Simulation summary

| crystal | space group | functional | result |
|---|---|---|---|
| orthorhombic V₃BO₆ | No. 62 | r²SCAN+U | mean atoms-in-molecules (AIM) basin volume for V 8.2 Å³; mean atoms-in-molecules (AIM) basin volume for B 1.2 Å³; mean atoms-in-molecules (AIM) basin volume for O 11.8 Å³ |
| IrPd2Zn3Ga3 | P-62m | r2SCAN meta-GGA | mean atoms-in-molecules (AIM) basin volume for Ir 20.2 Å³; mean atoms-in-molecules (AIM) basin volume for Pd 18.2 Å³; mean atoms-in-molecules (AIM) basin volume for Zn 12.5 Å³; mean atoms-in-molecules (AIM) basin volume for Ga 13.0 Å³ |
| orthorhombic Y₃Cu₄Zn₄ | No. 71 | r2SCAN meta-GGA | mean atoms-in-molecules (AIM) basin volume for Y 16.1 Å³; mean atoms-in-molecules (AIM) basin volume for Cu 19.3 Å³; mean atoms-in-molecules (AIM) basin volume for Zn 18.3 Å³ |
| orthorhombic Ca₃PtBi₂ | No. 62 | r²SCAN+rVV10 | mean atoms-in-molecules (AIM) basin volume for Ca 15.5 Å³; mean atoms-in-molecules (AIM) basin volume for Pt 31.5 Å³; mean atoms-in-molecules (AIM) basin volume for Bi 46.8 Å³ |
| Fe15O16 | P1 | r²SCAN+U | mean atoms-in-molecules (AIM) basin volume for Fe 9.2 Å³; mean atoms-in-molecules (AIM) basin volume for O 12.0 Å³ |
| trigonal Cs₃H₂Br | No. 164 | r²SCAN+rVV10 | mean atoms-in-molecules (AIM) basin volume for Cs 42.0 Å³; mean atoms-in-molecules (AIM) basin volume for H 21.3 Å³; mean atoms-in-molecules (AIM) basin volume for Br 46.2 Å³ |
| tetragonal VCrB₄ | No. 119 | r2SCAN meta-GGA | mean atoms-in-molecules (AIM) basin volume for V 8.0 Å³; mean atoms-in-molecules (AIM) basin volume for Cr 8.1 Å³; mean atoms-in-molecules (AIM) basin volume for B 7.6 Å³ |
| monoclinic Ca₆ZnGa₃ | No. 11 | r2SCAN meta-GGA | mean atoms-in-molecules (AIM) basin volume for Ca 16.8 Å³; mean atoms-in-molecules (AIM) basin volume for Zn 43.2 Å³; mean atoms-in-molecules (AIM) basin volume for Ga 41.2 Å³ |
| Y4ZnAl12 | Im-3m | r2SCAN meta-GGA | mean atoms-in-molecules (AIM) basin volume for Y 16.3 Å³; mean atoms-in-molecules (AIM) basin volume for Zn 23.7 Å³; mean atoms-in-molecules (AIM) basin volume for Al 19.7 Å³ |
| Sc2Hf4Sn3N3 | C2/c | r2SCAN meta-GGA | mean atoms-in-molecules (AIM) basin volume for Sc 10.5 Å³; mean atoms-in-molecules (AIM) basin volume for Hf 14.4 Å³; mean atoms-in-molecules (AIM) basin volume for Sn 27.5 Å³; mean atoms-in-molecules (AIM) basin volume for N 13.0 Å³ |
| K2MnVCl6 | P21/c | r²SCAN+U | mean atoms-in-molecules (AIM) basin volume for K 20.9 Å³; mean atoms-in-molecules (AIM) basin volume for Mn 11.3 Å³; mean atoms-in-molecules (AIM) basin volume for V 11.7 Å³; mean atoms-in-molecules (AIM) basin volume for Cl 29.9 Å³ |
| ScGaSi | C2/m | r2SCAN meta-GGA | mean atoms-in-molecules (AIM) basin volume for Sc 11.6 Å³; mean atoms-in-molecules (AIM) basin volume for Ga 18.5 Å³; mean atoms-in-molecules (AIM) basin volume for Si 20.6 Å³ |
| monoclinic TlAgHg₂Cl₆ | No. 15 | r²SCAN+rVV10 | mean atoms-in-molecules (AIM) basin volume for Tl 30.1 Å³; mean atoms-in-molecules (AIM) basin volume for Ag 19.4 Å³; mean atoms-in-molecules (AIM) basin volume for Hg 22.8 Å³; mean atoms-in-molecules (AIM) basin volume for Cl 28.9 Å³ |
| monoclinic Cu₃Ga₂ | No. 12 | r2SCAN meta-GGA | mean atoms-in-molecules (AIM) basin volume for Cu 12.3 Å³; mean atoms-in-molecules (AIM) basin volume for Ga 13.5 Å³ |
| trigonal Ce₂PH₂Cl | No. 164 | r2SCAN meta-GGA | mean atoms-in-molecules (AIM) basin volume for Ce 20.0 Å³; mean atoms-in-molecules (AIM) basin volume for P 27.1 Å³; mean atoms-in-molecules (AIM) basin volume for H 8.4 Å³; mean atoms-in-molecules (AIM) basin volume for Cl 26.1 Å³ |
| monoclinic AuAlBr₅ | No. 15 | r²SCAN+rVV10 | mean atoms-in-molecules (AIM) basin volume for Au 24.2 Å³; mean atoms-in-molecules (AIM) basin volume for Al 5.5 Å³; mean atoms-in-molecules (AIM) basin volume for Br 37.5 Å³ |
| monoclinic Sr₄HgI₈ | No. 8 | r²SCAN+rVV10 | mean atoms-in-molecules (AIM) basin volume for Sr 20.5 Å³; mean atoms-in-molecules (AIM) basin volume for Hg 54.0 Å³; mean atoms-in-molecules (AIM) basin volume for I 57.0 Å³ |
| orthorhombic SrLa₃Au₂ | No. 26 | r2SCAN meta-GGA | mean atoms-in-molecules (AIM) basin volume for Sr 22.1 Å³; mean atoms-in-molecules (AIM) basin volume for La 27.9 Å³; mean atoms-in-molecules (AIM) basin volume for Au 41.2 Å³ |
| orthorhombic Y₄PtS₂ | No. 63 | r2SCAN meta-GGA | mean atoms-in-molecules (AIM) basin volume for Y 17.8 Å³; mean atoms-in-molecules (AIM) basin volume for Pt 41.0 Å³; mean atoms-in-molecules (AIM) basin volume for S 27.3 Å³ |
| orthorhombic barium trisulfide | No. 18 | r²SCAN+rVV10 | mean atoms-in-molecules (AIM) basin volume for Ba 26.5 Å³; mean atoms-in-molecules (AIM) basin volume for S 26.5 Å³ |
| tetragonal Ca₂AuIn₇ | No. 115 | r2SCAN meta-GGA | mean atoms-in-molecules (AIM) basin volume for Ca 17.1 Å³; mean atoms-in-molecules (AIM) basin volume for Au 29.5 Å³; mean atoms-in-molecules (AIM) basin volume for In 29.0 Å³ |
| hexagonal LaNi₅Sn | No. 194 | r2SCAN meta-GGA | mean atoms-in-molecules (AIM) basin volume for La 18.9 Å³; mean atoms-in-molecules (AIM) basin volume for Ni 13.0 Å³; mean atoms-in-molecules (AIM) basin volume for Sn 19.2 Å³ |
| tetragonal La₅MgZn₄ | No. 123 | r2SCAN meta-GGA | mean atoms-in-molecules (AIM) basin volume for La 27.0 Å³; mean atoms-in-molecules (AIM) basin volume for Mg 29.0 Å³; mean atoms-in-molecules (AIM) basin volume for Zn 27.5 Å³ |
| Bi2ZnO6 | P-31m | r2SCAN meta-GGA | mean atoms-in-molecules (AIM) basin volume for Bi 12.7 Å³; mean atoms-in-molecules (AIM) basin volume for Zn 9.6 Å³; mean atoms-in-molecules (AIM) basin volume for O 13.3 Å³ |